Computed values

Q: What does HSE give for orthorhombic RuNiCu2Al4 (Amm2)?
A: The near-Fermi-level density of states (DOS, window half-width ≈ 0.4 eV) is 0.229 states/eV per atom.

Task: estimate the r²SCAN result for tetragonal ScIrAu2 (P4/mmm).
Answer: near-Fermi-level density of states (DOS, window half-width ≈ 0.4 eV) 0.184 states/eV per atom